Calculated properties

Q: What does r2SCAN + T-matrix and Boltzmann transport give for Pt on Si's site in 3C-SiC in F-43m (charge +2, no free-carrier scattering, 1e20 defects/cm³) (remark: this method missed its lab check on dopants that give free carriers; the defect's scattering is probably a little low)?
A: The mean phonon-defect scattering rate from the force-constant change alone (2 THz) is 0.067 ns⁻¹, the mean phonon-defect scattering rate from the force-constant change alone (3 THz) is 0.37 ns⁻¹, the mean phonon-defect scattering rate from the force-constant change alone (4 THz) is 1.3 ns⁻¹, the mean phonon-defect scattering rate from the force-constant change alone (6 THz) is 9.8 ns⁻¹, the mean phonon-defect scattering rate from the force-constant change alone (8 THz) is 110 ns⁻¹ and the mean phonon-defect scattering rate from the force-constant change alone (12 THz) is 57 ns⁻¹.

Task: estimate the r2SCAN on HSE06 geometries result for B on Si's site next to a vacancy of Si in diamond cubic Si in Fd-3m (charge 0, spin 1/2, about Cs symmetry, nucleus: Si with 4 Si at 2.35 to 2.36 Å, 3.81 Å from the atom with the most spin, mean of 2 alike) (remark: the isotropic part lacks core polarization).
Answer: isotropic ²⁹Si hyperfine coupling a -31.0 MHz and axial ²⁹Si hyperfine coupling b (A∥ = a + 2b) -4.54 MHz

Task: estimate the r2SCAN+rVV10 result for polar orthorhombic HfO2 doped with 6.25% Al (cation-site basis) with both compensating (1.56%) and uncompensated (3.12%) vacancies on the O sites (mechanically free, single Hf30Al2O61 SQS, monodomain, long axis as 1, polarization as 3, sign of P taken from the fluorite reference) (remark: not checked against measurements).
Answer: piezoelectric constant e33 -1.15 C/m², piezoelectric constant e31 -1.07 C/m², piezoelectric constant e32 -1.08 C/m², piezoelectric constant e15 -0.15 C/m² and piezoelectric constant e24 0.83 C/m²

Q: What does scalar-relativistic LDA give for an isolated neutral Sn–Tl atom pair (state: lowest found, energy reference: free atoms) (remark: not checked against measurements)?
A: The interaction energy (0.4 Å apart) is 8753.1 eV, the interaction energy (0.45 Å apart) is 6124.5 eV, the interaction energy (0.5 Å apart) is 4439.0 eV, the interaction energy (0.6 Å apart) is 2497.1 eV, the interaction energy (0.7 Å apart) is 1446.2 eV and the interaction energy (0.8 Å apart) is 864.3 eV.

Q: What does HSE06 give for an N vacancy near the interface of Si3N4 deposited on the polar faces of GaN (a-Si3N4/GaN(000-1) N-face, interface 2, 4.0 Å into the a-Si3N4, site bonded to 3 Si) (remark: one site in one model; the defect moves or rebonds away from this site)?
A: The net spin moment (charge state -1) is 0.00 μB and the shortest distance across the vacancy, Si-Si (charge state -1) is 2.63 Å.

Q: What does HSE06 on r2SCAN geometries give for an O atom (bonded to 2 In and 2 Zn at 2.02 to 2.26 Å) in indium zinc oxide (amorphous, 1 In per 5 Zn) (quenched, defect-free, sample ID 2) (remark: such values missed their lab check; a learned potential made the glass)?
A: The quadrupole coupling C_Q of ¹⁷O is 3.35 MHz.

Q: What does HSE06 on r2SCAN geometries give for an O atom (bonded to 1 In, 1 Ga and 1 Zn; 3.36 Å from the defect) at interstitial H (charge -1; as H on metal; nearest metals Ga at 1.6 Å, Zn at 2.0 Å, Ga at 2.6 Å, Ga at 2.9 Å and Ga at 3.0 Å) in amorphous In-Ga-Zn oxide (In:Ga:Zn = 1:3:2) (remark: such values missed their lab check; a learned potential made the glass; usually not the lowest form at this charge)?
A: The quadrupole coupling C_Q of ¹⁷O is 4.97 MHz.

Task: estimate the r2SCAN result for N_O in a-InGaZnO4 (first shell of the O site before the defect is introduced: Ga at 1.82 Å, In at 2.10 and 2.11 Å) (remark: a learned potential made the glass; not checked against measurements, and a related check on crystals missed; one site in one model; in a larger cell the conduction band may take its electrons).
Answer: transition level above valence band (+1/-1) 0.72 eV

Task: estimate the HSE06 ΔSCF on r2SCAN geometries result for indium-site boron (BIn) in cubic InP in F-43m (charge 0, atom: In with 4 P at 2.55 to 2.62 Å, 4.0 Å from the defect) (remark: such values missed their lab check, which had only other elements; one k-point can split like atoms by about 0.3 eV).
Answer: core-level In 3d binding-energy shift (relative to the perfect crystal) 0.03 eV

Task: estimate the r2SCAN ΔSCF on HSE06 geometries result for a Si atom (bonded to 3 O at 1.62 to 1.68 Å and 1 N at 1.75 Å; 4.4 Å from the defect's centre; 2.8 Å into the amorphous Si4O5N2 from the interface) at interstitial H (charge +1; 4.9 Å into the amorphous Si4O5N2 from the interface) in a stack of Si(001) with an overlayer of Si4O5N2 (remark: atoms' shifts narrowly missed their lab check; one small model of the interface; the frozen core made Si's shifts 12% too large in test molecules; includes this model's interface dipole).
Answer: core-level Si 2p binding-energy shift (relative to the mean line inside the Si without the defect) 4.69 eV

Task: estimate the PBEsol on HSE06 geometries result for C on Si's site next to Mg on Si's site in α-quartz SiO2 in P3221 (charge -1, spin 1/2, about C1 symmetry).
Answer: net spin on all the C atoms 0.00 electrons, net spin on all the Mg atoms 0.00 electrons, net spin on all the O atoms 1.00 electrons and net spin on all the Si atoms 0.00 electrons

Q: What does ωB97X-D3(BJ) give for gaseous TeMe(NHMe)⁻ (doublet, anion of: methyl(methylamido)tellurium) (remark: the ion is at best metastable)?
A: The Te-C distance (center to ligand) is 2.148 Å, the Te-N distance is 2.627 Å and the C-Te-N angle is 80 degrees.

Task: estimate the r2SCAN-D4//ωB97X-D3(BJ) result for the gas-phase dissociative electron attachment e⁻ + AsH(vinyl) → AsH⁻ + C2H3 (remark: not checked against measurements).
Answer: thermochemical threshold energy at 0 K 1.88 eV

Q: What does LAK give for an O vacancy in a stack of orthorhombic Hf0.5Zr0.5O2 between W(001) electrodes with 6.0 more O per nm² (2.1 Å from the terminating plane of the electrode at interface 1, local bonding 1 W + 2 Zr, density per area 7.5×10¹³ cm⁻²) (remark: one site in one model; only its sign was checked against measurements)?
A: The shift of the electron barrier (positive if the effective work function rises) is -0.19 eV.

Task: estimate the PBEsol result for a single Ru adatom on Ru(0001) with 25% of the surface-layer atoms replaced by Mo (remark: not checked against measurements; the added element's arrangement is assumed).
Answer: hopping diffusion barrier in the easiest direction 0.618 eV

Task: estimate the r2SCAN+rVV10 result for wurtzite GaN doped with 4.17% Dy on the cation sites (zero external stress, random alloy modelled by one Ga46Dy2N48 SQS) (remark: not checked against measurements).
Answer: longitudinal sound speed along c at open circuit 7.74 km/s

Q: What does r2SCAN+rVV10 with HSE06 band edges give for tungsten-site ruthenium (RuW) in tungstenite (WS2) in P6_3/mmc (remark: less sure for a partly filled d or f shell)?
A: The transition level above valence band (+1/0) is 0.50 eV and the transition level below conduction band (+1/0) is 1.08 eV.

Task: estimate the r2SCAN+rVV10//rev-vdW-DF2 result for the reaction 1/2 [RhCl(CO)2]2(g) + 1/4 Si2H6(g) → Rh(s) + 1/2 SiCl2(g) + 2 CO(g) + 3/4 H2(g) (remark: this method missed its lab check, putting depositions too far uphill).
Answer: electronic reaction energy 1.76 eV, reaction free energy with each gas at 1 bar (200 °C) -0.03 eV, reaction free energy with each gas at 1 bar (300 °C) -0.37 eV and reaction free energy with each gas at 1 bar (400 °C) -0.71 eV

Task: estimate the r2SCAN+rVV10 result for tricarbonyl(trimethylenemethane)ruthenium adsorbed on a full inhibitor layer of iodoethane (bound by EtI → C2H5* + I*; 2.7 per nm²), less one molecule per cell, on bare Cu(111) slab (1.48 nm² supercell) (remark: not checked against measurements).
Answer: molecular adsorption energy (negative if bound) -0.78 eV

Task: estimate the r2SCAN+rVV10 result for PH3 adsorbed on bare Ge(100) in the p(2×2) buckled-dimer reconstruction (1.28 nm² supercell).
Answer: change in the cell's dipole moment on adsorption (positive if its positive end points outward) 0.45 e Å, zero-point correction to the adsorption energy 0.08 eV and harmonic entropy of adsorption (250 °C, 1 bar) -132 J/(mol K)

Q: What does DD-PBE0 give for O-vacancy defect in an a-In-Ga-O film composition of In:Ga = 1:1 (atomic) (180-atom supercell, sample 6, E_F at the CBM, referenced to ½O2) (remark: a learned potential made the glass; not checked against measurements)?
A: The lowest formation energy plus long-range migration barrier (charge +2) is 4.24 eV.

Q: What does r2SCAN+rVV10 give for perovskite CaZrO3 ((001) film at +1% biaxial strain, space group P21/m) (remark: not checked against measurements)?
A: The share of O in the valence band edge is 0.96, the share of Zr in the conduction band edge is 0.86, the share of O in the conduction band edge is 0.08 and the share of Ca in the conduction band edge is 0.06.

Q: What does PW6B95-D3(BJ)//ωB97X-D3(BJ) give for the gas-phase abstraction Ni(EtCp)2 + H → Ni(cyclo[C(CHCH3)CHCHCHCH])(EtCp) + H2 (remark: the same calculation in ωB97M-V missed its lab check on transition metals' reaction enthalpies)?
A: The reaction enthalpy at 298 K is -87.4 kJ/mol.

Q: What does RPBE//rev-vdW-DF2 give for H2 adsorbed on Ir(111) precovered with 15.5 Zn per nm² (1.03 nm² cell) (remark: the same calculation in rev-vdW-DF2 missed its lab check on clean surfaces)?
A: The adsorption energy (negative if bound) is 0.00 eV and the change in adsorption energy from the clean surface (positive if weaker) is -0.02 eV.